DFT results

- Hf2RuAl3 in R-3m: HSE06 heat of formation -0.65 eV per atom
- ZnAgVO4 in I-4: PBEsol Voigt–Reuss–Hill shear modulus 14.98 GPa, Hill-averaged Young's modulus 40.93 GPa, elastic constant C11 79.14 GPa, elastic constant C12 56.10 GPa, elastic constant C13 38.58 GPa
- Ni7Al in I4/mmm, -0.75% biaxial strain in the (100) plane: PET-OMat-S (machine-learned potential) strain energy per atom 0.946 meV per atom, average in-plane stress (σxx + σyy)/2 (tensile > 0) -1.871 GPa
- InNiF6 in R-3, -1.5% uniaxial strain along [0001]: N12 magnetic moment per atom 0.12 μB/atom